{"formula": "4H-SiC", "sg": "P63mc, No. 186", "case": "magnesium-beryllium pair (Mg_Si–Be_Si), in its lowest form at each charge", "xc": "DFT-HSE06", "remark": "not checked against measurements", "lowest principal value of the force dipole tensor at defect charge q = 0 (positive when it dilates the crystal) [eV]": 0.4, "second-largest principal component of the elastic dipole tensor for charge state 0 (positive if the defect expands the lattice) [eV]": 11.5, "maximum eigenvalue of the elastic dipole tensor Pij for q = 0 (positive = expansive) [eV]": 13.2}